| compound | space group | system | method | remark | net magnetic moment [μB per atom] |
|---|---|---|---|---|---|
| Nd2GaScO6 | P4/mmm | at 10 GPa | LDA | - | 0.60 |
| Ba₂ZrRuO₆ | Fm3̄m | at 1.5 GPa | PBE | - | 0.20 |
| PbRu₂SnO₆ | P4/mmm | - | r²SCAN | doubtful | 0.40 |
| Fe2CoNi | P2/m | -0.8% biaxial strain in the (100) plane | PBE | - | 1.91 |